r2SCAN on HSE06 geometries run on AlN, Sc_{Al}-Li_{Al} pair, charge +1, spin 3/2, about Cs symmetry, nucleus: N with 2 Al at 1.86 Å, 1 Li at 1.99 Å and 1 Sc at 2.03 Å, 3.28 Å from the atom with the most spin finished: C_Q(¹⁴N) = 1.79 MHz, ∫(ρ↑ − ρ↓) dV over the atom's Voronoi cell = 0.302 electrons